* C2H3HgClN (space group P21/m, no. 11): rVV10 density of states N(E) averaged over approximately EF ± 0.4 eV 0.109 states/eV per atom
* Al4 Ga2 N5 P1 (space group P3m1, no. 156): HSE06 density of states N(E) averaged over approximately EF ± 0.4 eV 0.031 states/eV per atom, polycrystalline shear modulus in the Voigt-Reuss-Hill approximation 94.45 GPa, isotropic Young's modulus in the Voigt–Reuss–Hill (VRH) scheme 239.6 GPa, second-order elastic constant C11 304.3 GPa, second-order elastic constant C12 110.5 GPa, second-order elastic constant C13 94.89 GPa